Computed values

Calculations on the gas-phase insertion SiH3N(CH3)2 + SiH2 → CH3N(CH3)SiH2SiH3 with r²SCAN-D4//ωB97X-D3(BJ) yield a Δ_rH(298 K) of -246.9 kJ/mol.

With ωB97M-V//ωB97X-D3(BJ), we obtain for gas-phase ligand exchange between SiCl(CH3)3 and Si2H6 to form SiHCl(CH3)2 and CH3SiH2SiH3 (remark: not checked against measurements) a Δ_rH(298 K) of 14.0 kJ/mol, a free enthalpy of reaction Δ_rG at 100 °C and 1 bar of 4.6 kJ/mol, a free enthalpy of reaction Δ_rG at 200 °C and 1 bar of 2.3 kJ/mol, a free enthalpy of reaction Δ_rG at 300 °C and 1 bar of 0.1 kJ/mol and a free enthalpy of reaction Δ_rG at 400 °C and 1 bar of -2.0 kJ/mol.

With ωB97M(2)//PBE0-D3(BJ), we obtain for the gas-phase reaction Hf(nPr)(OMe)3 → HfH(OMe)3 + propene (remark: not checked against measurements) a ΔH_rxn at 298 K of 108.4 kJ/mol.

Calculations on the gas-phase reaction Co(hfac)2 + H2O → Co(OH)(hfac) + Hhfac (hfac: hexafluoroacetylacetonato) with ωB97M(2)//PBE0-D3(BJ) (remark: not checked against measurements) yield a ΔH_rxn at 298 K of 139.4 kJ/mol.

With PBE0-D3(BJ)//ωB97X-D3(BJ), we obtain for the gas-phase oxygen transfer Ir(acac)(CO) + N2O → IrO(acac)(CO) + N2 (acac: acetylacetonate) (remark: the same calculation in ωB97M-V missed its lab check on transition metals' reaction enthalpies; strong spin-orbit coupling is left out) a Δ_rH(298 K) of -203.0 kJ/mol.

Calculations on the gas-phase ligand exchange Ir(acac)(CO)2 + Al(CH3)2Cl → IrCl(CO)2 + Al(acac)(CH3)2 (acac: acetylacetonate) with ωB97M-V//ωB97X-D3(BJ) (remark: not checked against measurements) yield a Δ_rH(298 K) of -6.0 kJ/mol, a free enthalpy of reaction Δ_rG at 100 °C and 1 bar of -11.4 kJ/mol, a free enthalpy of reaction Δ_rG at 200 °C and 1 bar of -13.2 kJ/mol, a free enthalpy of reaction Δ_rG at 300 °C and 1 bar of -14.9 kJ/mol and a free enthalpy of reaction Δ_rG at 400 °C and 1 bar of -16.8 kJ/mol.

With PW6B95-D3(BJ)//ωB97X-D3(BJ), we obtain for the gas-phase protolysis MoO2F2 + HI → MoO2FI + HF (remark: the same calculation in ωB97M-V missed its lab check on transition metals' reaction enthalpies) a Δ_rH(298 K) of -3.5 kJ/mol.

Calculations on the gas-phase reaction Zr(CH3O)(MeCp)2(CH3) → Zr(MeCp)2(CH3) + CH3O with r²SCAN-D4//PBE0-D3(BJ) (remark: not checked against measurements) yield a Δ_rH(298 K) of 406.6 kJ/mol.